Calculated properties

Crystal; Space group; Method; Remark; Formation energy per atom [eV atom⁻¹]
rhombohedral HfZrCSi; #160; DFT (r2SCAN); -; -0.8
monoclinic C₆H₂I₄; #14; HSE06+D3(BJ); doubtful: it includes the strain energy of another functional's geometry; 0.1
tetragonal Hf₃Au₅; #123; DFT (LDA); doubtful: it includes the strain energy of another functional's geometry; -0.6
monoclinic NiSi₂P₃; #9; BEEF-vdW; -; -0.2
rhombohedral Na₂LiWO₃Br₃; #146; DFT (r2SCAN); -; -1.9
orthorhombic Al₇N₃As₃Sb; #44; SG4; doubtful: it includes the strain energy of another functional's geometry; -0.4
tetragonal ordered CdSe₀.₅Te₀.₅; #129; hybrid DFT (HSE06); doubtful: it includes the strain energy of another functional's geometry; -0.5
monoclinic Sr₄MgZn₃Ge₄; #12; hybrid DFT (HSE06); doubtful: it includes the strain energy of another functional's geometry; -0.5
trigonal TaWFe₄; #164; DFT (r2SCAN); -; 0.0
hexagonal TaMoSi; #189; DFT-PBEsol; -; -0.6
tetragonal NbMoGa₆; #123; r²SCAN+rVV10; -; -0.2
trigonal Bi₆SeTe₈; #156; DFT (LDA); doubtful: it includes the strain energy of another functional's geometry; -0.2
trigonal In₈P₄As₃Sb; #156; MACE-MPA-0 (machine-learned potential); -; -0.2
trigonal Cd₂Al₂S₄Se; #164; PBEsol+D3(BJ); doubtful: it includes the strain energy of another functional's geometry; -0.8
In2Ga2P3Sb; Cm; SevenNet-0 (machine-learned potential); -; -0.2
orthorhombic CsRbCu₂SSe; #38; PET-MAD-S 1.6+D3(BJ) (machine-learned potential); -; -0.8
tetragonal Nb₂MoRu; #123; SCAN+rVV10; -; -0.3
hexagonal Cu₂Bi; #194; MS-PBEl; -; 0.3
orthorhombic GeSc₂S₂Te₂; #25; DFT (r2SCAN); -; -1.2
tetragonal PbHg₄S₅; #139; PET-OMat-S (machine-learned potential); -; -0.1
tetragonal Pr₂Fe₂O₃Se₂; #139; DFT-PBEsol; -; -1.9
monoclinic In₂GaTeSe₂; #8; PET-OMat-S+D3(BJ) (machine-learned potential); -; -0.4
tetragonal Cr₈N; #136; PET-OMat-S (machine-learned potential); -; -0.1
tetragonal Zr₅Ni₂Ag; #115; SevenNet-0 (machine-learned potential); -; -0.1
tetragonal CaCu₂GeSe₄; #82; SCAN; -; -0.6
orthorhombic YIn₂Ga₂Sb₅; #71; DFT (r2SCAN); -; -0.2
trigonal Zr₂V₂PtSe₁₀; #156; rev-vdW-DF2; -; -0.9
tetragonal MgNa₂SnSe₄; #82; DFT-PBEsol; -; -0.9
trigonal TaMoSi₃C₅; #156; PET-OMat-S (machine-learned potential); -; 0.0
orthorhombic ordered Ti₂Zn₀.₅Cd₀.₅; #59; DFT (r2SCAN); -; -0.1
monoclinic Al₃Te₂Se₂; #12; PET-OMat-S (machine-learned potential); -; -0.5
orthorhombic Sc₄SbTe₃; #25; WC; doubtful: it includes the strain energy of another functional's geometry; -1.2